{"compound": "Co21Re2B6", "space_group": "Fm-3m", "method": "r²SCAN", "remark": "the crystal is unstable", "energy released in the reaction with solid sulfur [eV per S atom]": 1.07}